First-principles data

According to RPBE//r²SCAN+rVV10, the reaction HBr(g) → Br(surface) + 1/2 H2(g) on initially bare Ag(100), after adsorbing 6.0 Br per nm² (1.33 nm² cell) (remark: r2SCAN+rVV10 missed its lab check) has an avg. reaction energy, zero to current coverage of -0.71 eV. According to HSE06//r²SCAN+rVV10, the reaction OH(surface) + HBr(g) → Br(surface) + H2O(g) on Br-substituted a-HfO2, 6.7 of the initial 6.7 OH per nm² exchanged for Br (surface area of 1.20 nm² per cell) (remark: not checked against measurements; a rebuilt layer, which a real surface needn't reach; one patch of a glass that a learned potential made) has an avg. reaction energy, zero to current coverage of -0.09 eV and an incremental reaction energy, averaged from 5.0 per nm² up to this coverage of 0.41 eV. At the r²SCAN+rVV10 level, the reaction OH(surface) + 1/2 Br2(g) → Br(surface) + 1/2 O2(g) + 1/2 H2(g) on hydroxylated wurtzite ZnO(0001) with 5.6 bridging OH per nm², after replacing 1.8 OH per nm² by Br (surface area of 1.08 nm² per cell) (remark: not checked against measurements; a rebuilt layer, which a real surface needn't reach; the polar slab has an unscreened field) shows an avg. reaction energy, zero to current coverage of 0.58 eV. At the RPBE//r²SCAN+rVV10 level, the reaction NH2(surface) + 1/2 F2(g) → F(surface) + 1/2 N2(g) + H2(g) on AlN(0001) surface with 3/4 ML NH2 and 1/4 ML NH3 atop Al, after substitution of F for 9.0 NH2 per nm² (surface area of 1.00 nm² per cell) (remark: not checked against measurements; the polar slab has an unscreened field) shows an avg. reaction energy, zero to current coverage of -3.47 eV.